Simulation summary

With r2SCAN, we obtain for Zr6MnRu3Al2O2 [Imm2] a maximum on-site magnetic moment of 3.32 Bohr magnetons, a saturation magnetic polarisation Js of 0.00 T, an abs((N_↑ − N_↓)/(N_↑ + N_↓)) at EF of 0.00 % and an energy advantage of parallel spin alignment over the best alternative arrangement of -19 meV per magnetic atom.
Calculations on La2NiO5 [Cccm] with r2SCAN+U yield a V/N of 13 Å3/atom.